Simulation summary

We ran PET-OMat-S (machine-learned potential) on ordered Cd0.25Hg0.75Te (P-43m, no. 215) and found that its mixing energy relative to CdTe and HgTe in the F-43m structure is 4.052 meV per atom. We ran TPSS on ordered Cd0.5Hg0.5Te (P-4m2, no. 115) (remark: doubtful: it includes the strain energy of another functional's geometry) and found that its mixing energy relative to CdTe and HgTe in the F-43m structure is 5.036 meV per atom.